DFT results

Q: What does r2SCAN give for Heusler Rh2CuSn(100) surface (outermost layer a half layer of Rh, subsurface CuSn)?
A: The specific surface energy is 2.2 J/m2.